Calculated properties

Q: What does DFT-PBEsol give for Ni5Cu4 in No. 139?
A: The elastic constant C13 is 172.3 GPa, the elastic constant C33 is 248.5 GPa, the elastic constant C44 is 122.9 GPa, the Poisson's ratio (Hill average) is 0.324, the longitudinal speed of sound in a polycrystal is 5.717 km/s and the transverse speed of sound in a polycrystal is 2.917 km/s.

Task: estimate the DFT-PBEsol result for MgSnN2 in No. 122.
Answer: elastic constant C13 111.7 GPa, elastic constant C33 173.1 GPa, elastic constant C44 95.88 GPa, Poisson's ratio (Hill average) 0.301, longitudinal speed of sound in a polycrystal 6.391 km/s and transverse speed of sound in a polycrystal 3.411 km/s

Task: estimate the DFT-PBEsol result for TaNbIn in I4mm.
Answer: elastic constant C13 102.7 GPa, elastic constant C33 208.5 GPa, elastic constant C44 105.7 GPa, Poisson's ratio (Hill average) 0.286, longitudinal speed of sound in a polycrystal 4.694 km/s and transverse speed of sound in a polycrystal 2.569 km/s

Q: What does DFT-r2SCAN give for Fe5Co3Pd2 in No. 123?
A: The elastic constant C13 is 156.6 GPa, the elastic constant C33 is 263.3 GPa, the elastic constant C44 is 116.5 GPa, the largest spin moment on one atom is 3.364 μB, the Poisson's ratio (Hill average) is 0.292 and the longitudinal speed of sound in a polycrystal is 5.826 km/s.